1. Si(111) surface with each outermost Si atom capped by one H atom, surface Si atom (bonded to 3 Si, and to S of the adsorbate; 0.6 Å below the adsorbate-free surface's top heavy atom) beside adsorbed atomic S, adsorbed at an areal density of 0.87/nm²: PBEsol ΔSCF on r²SCAN+rVV10 geometries (remark: its lab check passed, but had no case like this; at best metastable, as a reacted form is lower; a bond of the surface opens) Si 2p3/2 binding energy (referenced to the vacuum level of the adsorbate-free surface, calibrated to one measured line) 104.56 eV, Si 2p3/2 relative binding energy (substrate line set to zero) 0.43 eV
2. Si0.5Ge0.5(100)-p(2×2) (clean, asymmetric-dimer model), surface Si atom (bonded to 2 Si and Ge, and to Cl of the adsorbate; 0.7 Å below the adsorbate-free surface's top heavy atom) beside intact adsorbed ZrCl4, adsorbed at an areal density of 0.82/nm²: PBEsol ΔSCF on r²SCAN+rVV10 geometries (remark: its lab check passed, but had no case like this; one random arrangement of the alloy) Si 2p3/2 binding energy (referenced to the vacuum level of the adsorbate-free surface, calibrated to one measured line) 104.89 eV, Si 2p3/2 relative binding energy (substrate line set to zero) 0.60 eV
3. bare β-Si3N4(0001), surface Si atom (bonded to 3 N, and to I of the adsorbate; 0.3 Å below the adsorbate-free surface's top heavy atom) beside reacted SiH2I2 (split into H2ISi (on N and Si) and I (on Si)), coverage 0.67 per nm²: r²SCAN ΔSCF on r²SCAN+rVV10 geometries (remark: its lab check passed, but had no case like this; the surface is metastable, as it has a lower form; other products may be lower) Si 2p3/2 binding energy (referenced to the vacuum level of the adsorbate-free surface, calibrated to one measured line) 107.04 eV, Si 2p3/2 relative binding energy (substrate line set to zero) 0.23 eV, initial-state contribution to the Si 2p3/2 core-level shift relative to the substrate peak 0.45 eV, Si 2p3/2 core-level shift from the substrate line (final-state part only) -0.22 eV
4. (101)-oriented α-cristobalite SiO2 with 4.9 × 10¹⁴ surface Cl atoms/cm², surface Si atom (bonded to 3 O, and to O of the adsorbate; 2.4 Å below the adsorbate-free surface's top heavy atom) beside reacted O3 (turned into ClO3 (with Cl from the slab, on Si)), adsorbed at an areal density of 0.61/nm²: PBEsol ΔSCF on r²SCAN+rVV10 geometries (remark: its lab check passed, but had no case like this; other products may be lower) Si 2p3/2 binding energy (referenced to the vacuum level of the adsorbate-free surface, calibrated to one measured line) 108.69 eV, Si 2p3/2 relative binding energy (substrate line set to zero) -0.09 eV